## the reaction N2* → 2 N* on Ir(111) precovered with 3.9 NH per nm², 1.03 nm² cell
optB88-vdW//rev-vdW-DF2 results
remark: not checked against measurements; the layer rearranges into a lower form than its reference; the search may have missed a lower arrangement of the layer
reaction energy relative to isolated adsorbed species, without coadsorbate interactions: 0.57 eV

## α-cristobalite SiO2(101) with 4.9 F per nm², etch step (*O)3SiF + CF3(g) → (*O)2SiF• + *OCF3 (CF3• breaking the Si-O back bond, from the O side), 1.63 nm² cell
rev-vdW-DF2//r2SCAN+rVV10 results
remark: not checked against measurements; other bonds change too
reaction energy with the separated reactants as the zero of energy: 0.74 eV

## clean Si(001)-(2×1) under +3.0% biaxial strain, reaction Ge (adatom) + Si (top layer) → Ge (top layer) + Si (adatom) (an adatom's exchange into the top layer), surface supercell of 2.51 nm²
r2SCAN+rVV10 results
remark: not checked against measurements; a bare dimer is flat rather than buckled in some state; on this stretched face a flat dimer may be lower
reaction energy: 0.49 eV
reaction energy to the product, at the best site found: 0.39 eV

## a-Al$_2$O$_3$ (7.2 OH/nm²), reaction O-H* + MoCl5 → O-MoCl4* + HCl, supercell area of 1.11 nm²
optB88-vdW//r2SCAN+rVV10 results
remark: not checked against measurements; one patch of a glass that a learned potential made; the slab has a lower form
overall reaction energy, separated reactants to separated products (annealed surface): -1.60 eV

## the reaction TaF2* → TaF* + F* on Al-terminated Al3Ta(110)
rev-vdW-DF2 results
remark: this method puts whole depositions too far uphill
reaction energy relative to isolated adsorbed species, without coadsorbate interactions: 0.22 eV

## hydroxylated monoclinic HfO$_2$(001) surface with a bridging OH density of 7.6 nm⁻², reaction O-H* + Hf(NEtMe)4 → O-Hf(NEtMe)3* + HNEtMe (first ligand exchange), surface supercell of 1.06 nm²
HSE06-D3(BJ)//r2SCAN+rVV10 results
remark: not checked against measurements
energy of reaction between isolated reactants and isolated products: -2.22 eV
best-site reaction energy including product desorption, from separated reactants to separated products (best of the sites found): -3.00 eV
reaction energy ΔE, separated reactants → adsorbed products (before desorption): -2.82 eV
desorption energy of the gaseous product: 0.61 eV

## the reaction Co(iPr-amd)2* → Co(iPr-amd)* + iPr-amd* on Al/Co-terminated CoAl(110), iPr-amd: N,N'-diisopropylacetamidinate
rev-vdW-DF2 results
remark: this method puts whole depositions too far uphill; the program warned about an electronic state
reaction energy relative to isolated adsorbed species, without coadsorbate interactions: -1.31 eV

## elementary step SiHCl* + * → SiH* + Cl* on CoSi$_2$(111) with Si termination
rev-vdW-DF2 results
remark: not checked against measurements
reaction energy relative to isolated adsorbed species, without coadsorbate interactions: 0.06 eV